{"formula": "tribromofluoromethane", "sg": "Pnma", "case": "at 6 gigapascals", "xc": "DFT-LDA", "remark": "doubtful", "average electron effective mass [mₑ]": 1.52}
{"formula": "ordered Zr₀.₅Ti₀.₅NiSi", "sg": "P4̄m2", "xc": "WC", "remark": "doubtful", "average electron effective mass [mₑ]": 0.73}